Task: estimate the r²SCAN+rVV10 result for a surface O atom (bonded to 2 Al, and to Hf of the adsorbate; 0.2 Å above the adsorbate-free surface's top heavy atom; one of 2 alike) beside intact adsorbed HfCl4 on bare, unpassivated amorphous Al₂O₃ (coverage 0.90 per nm²) (remark: one small patch, and a learned potential made the glass; at best metastable, as a reacted form is lower).
Answer: minimum bond distance r_min(O–Al) 1.77 Å, largest bond length d(O–Al) 1.91 Å and d(O–Hf_ads) 2.13 Å